DFT results

Task: estimate the r2SCAN+U result for AlCrCu2O4 (space group P-3m1).
Answer: net magnetic moment μ 0.00 Bohr magnetons per atom

Task: estimate the r2SCAN+rVV10 result for C18H18N4NiO6 (space group P-1).
Answer: net magnetic moment μ 0.04 Bohr magnetons per atom

Task: estimate the r²SCAN result for Y4CoAg (space group C2/c).
Answer: net magnetic moment μ 0.00 Bohr magnetons per atom

Task: estimate the r²SCAN result for Sc2ZrCo3 (space group P-3m1).
Answer: net magnetic moment μ 0.23 Bohr magnetons per atom

Q: What does r²SCAN give for CoMnNbTi (space group F-43m)?
A: The net magnetic moment μ is 0.28 Bohr magnetons per atom.

Q: What does r2SCAN+U+rVV10 give for NaTl3MnCl6 (space group R-3c)?
A: The net magnetic moment μ is 0.00 Bohr magnetons per atom.

Q: What does r²SCAN give for Y2CoIrGa4 (space group Amm2)?
A: The net magnetic moment μ is 0.00 Bohr magnetons per atom.

Task: estimate the r²SCAN result for Gd4Hf3O12 (space group P-1).
Answer: net magnetic moment μ 0.00 Bohr magnetons per atom

Task: estimate the r²SCAN result for Co2Hf8Mn (space group C2/m).
Answer: net magnetic moment μ 0.00 Bohr magnetons per atom

Q: What does r2SCAN+U+rVV10 give for I8MnRb6 (space group R-3)?
A: The net magnetic moment μ is 0.33 Bohr magnetons per atom.

Task: estimate the r²SCAN result for B7Gd3W (space group Cmcm).
Answer: net magnetic moment μ 0.00 Bohr magnetons per atom

Task: estimate the r²SCAN result for Ca2IrO4 (space group I41/acd).
Answer: net magnetic moment μ 0.14 Bohr magnetons per atom